{"compound": "HfB₂", "space_group": "P6/mmm, #191", "system": "Pt diffusing by the vacancy mechanism, on Hf's site, paired with a vacancy of Hf", "method": "RPBE on r2SCAN geometries", "remark": "not checked against measurements; an upper bound; activation energies built on it missed their lab check", "barrier to migration parallel to the (001) plane [eV]": 4.65, "upper limit on the migration energy for diffusion in all three dimensions [eV]": 8.11, "highest transition-state energy among the impurity hops, referenced to the ground-state impurity–vacancy complex [eV]": 1.01}
{"compound": "ScAl", "space_group": "Pm3̄m, #221", "system": "Pd diffusing by the vacancy mechanism, on Sc's site, paired with a vacancy of Sc", "method": "PBEsol on r2SCAN geometries", "remark": "not checked against measurements; the whole cell distorts, so it may depend on the cell's size; an upper bound; activation energies built on it missed their lab check", "migration energy for three-dimensional diffusion [eV]": 1.60, "highest transition-state energy among the impurity hops, referenced to the ground-state impurity–vacancy complex [eV]": 1.54}
{"compound": "NbN", "space_group": "P6̄m2, #187", "system": "Zr diffusing by the vacancy mechanism, on Nb's site, paired with a vacancy of Nb", "method": "RPBE on r2SCAN geometries", "remark": "not checked against measurements; activation energies built on it missed their lab check", "barrier to migration parallel to the (001) plane [eV]": 2.96, "upper limit on the migration energy for diffusion in all three dimensions [eV]": 3.10, "highest transition-state energy among the impurity hops, referenced to the ground-state impurity–vacancy complex [eV]": 2.33}
{"compound": "RhSi", "space_group": "Pnma, #62", "system": "Mn hopping between interstitial positions, axes b < a < c", "method": "r2SCAN", "remark": "not checked against measurements", "migration barrier E_m (∥ [010]) [eV]": 0.59, "barrier to migration parallel to the (100) plane [eV]": 0.79, "migration energy for three-dimensional diffusion [eV]": 1.42, "transition-state solution energy of Mn, highest saddle, vs. elemental bulk Mn [eV]": 3.23}
{"compound": "diffusion of the N vacancy in bulk rock-salt TiN", "method": "RPBE", "remark": "not checked against measurements", "migration energy [eV]": 3.33}
{"compound": "W", "space_group": "Pm3̄n, #223", "system": "Na diffusing by the vacancy mechanism, on W's site, paired with a vacancy of W", "method": "PBEsol on r2SCAN geometries", "remark": "not checked against measurements", "migration barrier E_m (∥ [010]) [eV]": 3.35, "upper limit on the migration energy for diffusion in all three dimensions [eV]": 3.56, "highest transition-state energy among the impurity hops, referenced to the ground-state impurity–vacancy complex [eV]": 2.80, "solute–vacancy binding energy (positive = attractive) [eV]": 1.11}
{"compound": "diffusion of the Ti vacancy in bulk C54 TiSi2", "method": "RPBE+D4", "remark": "the same calculation in r2SCAN missed its lab check", "migration energy [eV]": 3.98}
{"compound": "diffusion of the pair of substitutional Cu and a vacancy on Al sites in bulk Al3Sc", "method": "RPBE", "remark": "the same calculation in r2SCAN missed its lab check", "migration energy [eV]": 1.01}
{"compound": "IrAl", "space_group": "Pm3̄m, #221", "system": "Re diffusing by the vacancy mechanism, on Ir's site, paired with a vacancy of Ir", "method": "RPBE on r2SCAN geometries", "remark": "not checked against measurements; an upper bound; activation energies built on it missed their lab check", "migration energy for three-dimensional diffusion [eV]": 5.15, "highest transition-state energy among the impurity hops, referenced to the ground-state impurity–vacancy complex [eV]": 4.91}
{"compound": "diffusion of the interstitial H along the coincidence interface of B20 CoSi(001) with Ti-terminated TiN(111)", "system": "matched at 6:15 surface cells, rotated by 0°, TiN strained by 1.5% and -2.4%", "method": "PBEsol", "remark": "the same calculation in r2SCAN missed its lab check; an idealized interface; not relaxed in its magnetic state; the interface was relaxed in a higher electronic state", "[100] migration barrier [eV]": 0.76, "[010] migration barrier [eV]": 0.86, "lowest-direction migration energy relative to bulk [eV]": -0.22, "migration barrier in the easiest direction minus the bulk's, plus the segregation energy [eV]": -1.27}
{"compound": "ZrC", "space_group": "Fm3̄m, #225", "system": "Fe diffusing by the vacancy mechanism, on Zr's site, paired with a vacancy of Zr", "method": "optB86b-vdW on r2SCAN geometries", "remark": "not checked against measurements; a lower path may be missing; activation energies built on it missed their lab check", "migration energy for three-dimensional diffusion [eV]": 4.22, "highest transition-state energy among the impurity hops, referenced to the ground-state impurity–vacancy complex [eV]": 4.11}
{"compound": "Ta₄N₅", "space_group": "I4/m, #87", "system": "Li hopping between interstitial positions", "method": "r2SCAN", "remark": "not checked against measurements; the whole cell distorts, so it may depend on the cell's size; a lower path may be missing", "migration barrier E_m (∥ [001]) [eV]": 5.32, "upper limit on the migration energy for diffusion in all three dimensions [eV]": 5.40, "transition-state solution energy of Li, highest saddle, vs. elemental bulk Li [eV]": 4.15}
{"compound": "MgO", "system": "He hopping between interstitial positions, path: the lowest for long-range travel, charge 0", "method": "HSE06", "remark": "not checked against measurements", "migration barrier [eV]": 0.76, "ΔV_m (> 0 if the migration barrier rises under compression) [Å3]": 3.3, "minimum ∂E_m/∂ε_biax over orientations, (001) plane, tensile strain positive [meV/%]": -197, "biaxial strain sensitivity of the activation energy for migration, (001) plane, tension positive, signed maximum over orientations [meV/%]": 28, "lowest (signed) strain coefficient of the migration energy among orientations, under uniaxial tension along [110] [meV/%]": -134, "maximum strain derivative of the migration barrier over orientations, uniaxial stress along [110] (tensile strain positive) [meV/%]": 14}
{"compound": "MoC", "space_group": "P-6m2", "system": "Cr migration by the vacancy mechanism, on Mo's site, paired with a vacancy of Mo", "method": "PBEsol on r2SCAN geometries", "remark": "not checked against measurements; activation energies built on it missed their lab check", "barrier to migration parallel to the (001) plane [eV]": 3.17, "upper limit on the migration energy for diffusion in all three dimensions [eV]": 3.50, "highest transition-state energy among the impurity hops, referenced to the ground-state impurity–vacancy complex [eV]": 2.90}
{"compound": "Re", "space_group": "P6₃/mmc, #194", "system": "Au diffusing by the vacancy mechanism, on Re's site, paired with a vacancy of Re", "method": "PBEsol on r2SCAN geometries", "remark": "not checked against measurements", "barrier to migration parallel to the (001) plane [eV]": 1.93, "upper limit on the migration energy for diffusion in all three dimensions [eV]": 2.16, "highest transition-state energy among the impurity hops, referenced to the ground-state impurity–vacancy complex [eV]": 1.87, "solute–vacancy binding energy (positive = attractive) [eV]": 0.27}
{"compound": "HfC", "space_group": "Fm-3m", "system": "Os migration by the vacancy mechanism, on C's site, paired with a vacancy of C", "method": "r2SCAN", "remark": "not checked against measurements; activation energies built on it missed their lab check", "migration energy for three-dimensional diffusion [eV]": 2.87, "highest transition-state energy among the impurity hops, referenced to the ground-state impurity–vacancy complex [eV]": 0.60}
{"compound": "diffusion of the interstitial H along the coincidence interface of tetragonal MoSi2(110) with Ti-terminated TiN(111)", "system": "matched at 4:9 surface cells, rotated by 0.1°, TiN strained by 0.9% and 0.6%", "method": "r2SCAN", "remark": "this method missed its lab check; an idealized interface", "[1̄11] migration barrier [eV]": 1.06, "in-plane diffusion barrier ⊥ [1̄11] [eV]": 1.06, "lowest-direction migration energy relative to bulk [eV]": 0.70, "migration barrier in the easiest direction minus the bulk's, plus the segregation energy [eV]": -0.65}
{"compound": "Ta", "space_group": "Im3̄m, #229", "system": "Be diffusing by the vacancy mechanism, on Ta's site, paired with a vacancy of Ta", "method": "RPBE on r2SCAN geometries", "remark": "not checked against measurements", "migration energy for three-dimensional diffusion [eV]": 0.87, "highest transition-state energy among the impurity hops, referenced to the ground-state impurity–vacancy complex [eV]": 0.81, "solute–vacancy binding energy (positive = attractive) [eV]": 0.47}
{"compound": "VN", "space_group": "P6̄m2, #187", "system": "Be diffusing by the vacancy mechanism, on N's site, paired with a vacancy of N", "method": "PBEsol on r2SCAN geometries", "remark": "not checked against measurements; a structure wasn't relaxed in its final electronic state; activation energies built on it missed their lab check", "barrier to migration parallel to the (001) plane [eV]": 3.08, "upper limit on the migration energy for diffusion in all three dimensions [eV]": 4.07, "highest transition-state energy among the impurity hops, referenced to the ground-state impurity–vacancy complex [eV]": 2.08}
{"compound": "diffusion of the O self-interstitial along the (100) twin boundary in monoclinic HfO2", "system": "charge -2", "method": "DD-PBE0", "remark": "the same calculation in r2SCAN missed its lab check; no finite-size charge correction", "[010] migration barrier [eV]": 0.61, "[001] migration barrier [eV]": 0.22, "lowest-direction migration energy relative to bulk [eV]": -0.02}
{"compound": "TiC", "space_group": "Fm3̄m, #225", "system": "K diffusing by the vacancy mechanism, on Ti's site, paired with a vacancy of Ti", "method": "r2SCAN", "remark": "not checked against measurements; an upper bound; a lower path may be missing; activation energies built on it missed their lab check", "migration energy for three-dimensional diffusion [eV]": 4.91, "highest transition-state energy among the impurity hops, referenced to the ground-state impurity–vacancy complex [eV]": 1.24}
{"compound": "diffusion of the pair of substitutional Pt and a vacancy on Ni sites in bulk CsCl-type NiAl", "method": "r2SCAN", "remark": "not checked against measurements", "migration energy [eV]": 3.06}
{"compound": "Pd2Si", "space_group": "P-62m", "system": "W migration by the interstitial mechanism", "method": "r2SCAN", "remark": "not checked against measurements; a lower, disordered structure isn't counted; the whole cell distorts, so it may depend on the cell's size", "barrier to migration parallel to the (001) plane [eV]": 2.08, "migration energy for three-dimensional diffusion [eV]": 2.37, "transition-state solution energy of W, highest saddle, vs. elemental bulk W [eV]": 4.82}
{"compound": "HfSiO4", "space_group": "I41/amd", "system": "Zn migration by the interstitial mechanism, path: the lowest for long-range travel along one line, charge 0", "method": "PBEsol", "remark": "not checked against measurements", "migration barrier [eV]": 0.36, "ΔV_m (> 0 if the migration barrier rises under compression) [Å3]": -1.8, "slope of migration energy vs. tensile biaxial strain in the (001) plane [meV/%]": -100, "strain coefficient of the migration energy under uniaxial tension along [100] [meV/%]": -47}
{"compound": "AuAl₂", "space_group": "Fm3̄m, #225", "system": "Ga diffusing by the vacancy mechanism, on Al's site, paired with a vacancy of Al", "method": "optB86b-vdW on r2SCAN geometries", "remark": "not checked against measurements; activation energies built on it missed their lab check", "migration energy for three-dimensional diffusion [eV]": 0.91, "highest transition-state energy among the impurity hops, referenced to the ground-state impurity–vacancy complex [eV]": 0.66}
{"compound": "NbSi₂", "space_group": "P6₂22, #180", "system": "Pd diffusing by the vacancy mechanism, on Nb's site, paired with a vacancy of Nb", "method": "r2SCAN", "remark": "not checked against measurements; an upper bound; activation energies built on it missed their lab check", "migration barrier E_m (∥ [001]) [eV]": 4.79, "upper limit on the migration energy for diffusion in all three dimensions [eV]": 5.03, "highest transition-state energy among the impurity hops, referenced to the ground-state impurity–vacancy complex [eV]": 3.55}
{"compound": "Ru₂Al₃", "space_group": "I4/mmm, #139", "system": "Rh diffusing by the vacancy mechanism, starting from Rh on Al's site and a vacancy of Al, whose lowest pair has Rh moved to Ru's site", "method": "RPBE on r2SCAN geometries", "remark": "not checked against measurements; an upper bound; activation energies built on it missed their lab check", "barrier to migration parallel to the (001) plane [eV]": 1.34, "upper limit on the migration energy for diffusion in all three dimensions [eV]": 3.29, "highest transition-state energy among the impurity hops, referenced to the ground-state impurity–vacancy complex [eV]": 1.23}
{"compound": "NbAl₃", "space_group": "I4/mmm, #139", "system": "Ru diffusing by the vacancy mechanism, starting from Ru on Al's site and a vacancy of Al, whose lowest pair has Ru moved to Nb's site", "method": "r2SCAN", "remark": "not checked against measurements; activation energies built on it missed their lab check", "barrier to migration parallel to the (001) plane [eV]": 1.12, "upper limit on the migration energy for diffusion in all three dimensions [eV]": 1.75, "highest transition-state energy among the impurity hops, referenced to the ground-state impurity–vacancy complex [eV]": 1.12}
{"compound": "Ta₂C", "space_group": "P3̄m1, #164", "system": "Pt diffusing by the vacancy mechanism, on Ta's site, paired with a vacancy of Ta", "method": "r2SCAN", "remark": "not checked against measurements; activation energies built on it missed their lab check", "barrier to migration parallel to the (001) plane [eV]": 3.07, "upper limit on the migration energy for diffusion in all three dimensions [eV]": 5.46, "highest transition-state energy among the impurity hops, referenced to the ground-state impurity–vacancy complex [eV]": 2.07}
{"compound": "diffusion of the pair of substitutional O and a vacancy on N sites along the (10-13) twin boundary in WC-type TaN", "method": "RPBE", "remark": "not checked against measurements", "[12̄10] migration barrier [eV]": 2.36, "[303̄2̄] migration barrier [eV]": 4.76, "lowest-direction migration energy relative to bulk [eV]": -1.16, "migration barrier in the easiest direction minus the bulk's, plus the segregation energy [eV]": -5.07}
{"compound": "Ni₂Al₃", "space_group": "P3̄m1, #164", "system": "Ir diffusing by the vacancy mechanism, on Al's site, paired with a vacancy of Al", "method": "RPBE on r2SCAN geometries", "remark": "not checked against measurements; activation energies built on it missed their lab check", "barrier to migration parallel to the (001) plane [eV]": 1.40, "upper limit on the migration energy for diffusion in all three dimensions [eV]": 1.64, "highest transition-state energy among the impurity hops, referenced to the ground-state impurity–vacancy complex [eV]": 1.40}
{"compound": "RhAl", "space_group": "Pm-3m", "system": "Ge migration by the vacancy mechanism, on Al's site, paired with a vacancy of Al", "method": "r2SCAN", "remark": "not checked against measurements; an upper bound; activation energies built on it missed their lab check", "migration energy for three-dimensional diffusion [eV]": 2.33, "highest transition-state energy among the impurity hops, referenced to the ground-state impurity–vacancy complex [eV]": 1.73}